First-principles data

Formula  Functional  Remark  Refractive index at 1550 nm
amorphous GeSbS (atomic ratio Ge:Sb:S = 35:32:33)  r2SCAN with HSE06's shift  a learned potential made the glass  4.319
amorphous GeAsSeS (atomic ratio Ge:As:Se:S = 23:21:26:30)  r2SCAN with HSE06's shift  a learned potential made the glass  2.529